Al2 Cl7 Cu1 in No. 9 / HSE / computed least direct gap: 4.85 eV
Ba1 Fe1 La1 Mn1 O6 in No. 216 / r²SCAN / formation energy: -2.7 eV/atom
As4 Ce1 Cs1 Ni4 in No. 123 / r²SCAN / volume: 20 Å³/atom
tungsten trioxide in No. 161 / r2SCAN+D4 / magnetic moment: 0.0 μB/atom
Na2AgCl3 in I4/mmm / r²SCAN / shear modulus: 14.6 GPa / Young's modulus: 38 GPa
lithium orthogermanate in No. 114 / r²SCAN / density: 3.30 g/cm³ / energy above competing phases: 80 meV/atom / cohesive energy: 4.46 eV/atom
Ti3Ta6C7Br2 in P3m1 / r2SCAN+rVV10 / volume: 13 Å³/atom
Be2 C3 Re2 in No. 194 / r²SCAN / formation energy: 0.2 eV/atom
Be2 F5 Na1 in No. 8 / r2SCAN+rVV10 / density: 2.57 g/cm³ / energy above competing phases: 73 meV/atom / cohesive energy: 5.01 eV/atom
Br6 Cd1 K4 in No. 229 / r2SCAN+rVV10 / formation energy: -1.7 eV/atom
Cr1 Sc1 Te6 in No. 148 / r²SCAN / magnetic moment: 0.0 μB/atom
Cl3 Cr1 Rb1 in No. 9 / r2SCAN+U / volume: 26 Å³/atom
KFeO2 in I-42d / HSE / computed least direct gap: 4.73 eV / density: 3.31 g/cm³
Cs2LiLaBi2 in Ibam, no spin / r²SCAN / formation energy: -0.8 eV/atom
P2 Pb2 Sr1 in No. 194 / r2SCAN+rVV10 / volume: 31 Å³/atom
Cu1 F14 Ti2 Zn2 in No. 4 / r2SCAN+U / volume: 13 Å³/atom
Ta3Ni3BP2 in P-62m / a learned potential, which relaxed it where DFT didn't / volume, as a learned potential alone relaxes it: 12.22 Å³ per atom / formation energy, as a learned potential alone relaxes it: -0.621 eV per atom / energy above rivals, as a learned potential alone relaxes it: 153 meV per atom
As2 Cs2 Pd1 in No. 63 / r2SCAN+rVV10 / magnetic moment: 0.0 μB/atom
Li2ZnPb in Fm-3m / r²SCAN / volume: 18 Å³/atom
B6 Mg1 Nb2 in No. 191 / r²SCAN / bulk modulus: 226 GPa
Cu1 Nb2 S4 in No. 58 / r2SCAN+rVV10 / computed band gap: 0.0 eV
Nb4 Si3 Tc1 in No. 140 / r²SCAN / computed band gap: 0.0 eV
delta-Pd2Al3 in No. 164, (10-10) slab / r²SCAN / surface energy: 1.6 J/m2
Cr1 F12 Mo3 in No. 148 / GGA-PBE / magnetic moment: 0.0 μB/atom
B5 Mn1 Ta4 in No. 63 / r²SCAN (remark: the magnetic order is undecided) / magnetic moment: 0.2 μB/atom
ordered In0.5Al0.5S in No. 140 / HSE / computed band gap: 0.1 eV
B2 NiZn, non-spin-polarized / r²SCAN / density: 8.91 g/cm³ / cohesive energy: 3.30 eV/atom / states at Fermi level: 0.64 per eV per atom
Ge2 Mo1 Nb2 in No. 127, non-spin-polarized / r²SCAN / shear modulus: 104 GPa / Young's modulus: 266 GPa
orthorhombic sodium tetrafluoroborate / GW (G0W0 from r2SCAN) / computed band gap: 14.0 eV
Li2MgSn in P63/mmc / GGA-PBE / computed band gap: 0.0 eV
Cd2 Cs5 Tl10 in No. 38 / r2SCAN+rVV10 / formation energy: -0.2 eV/atom
tripotassium phosphate in No. 31 / GGA-PBE / magnetic moment: 0.0 μB/atom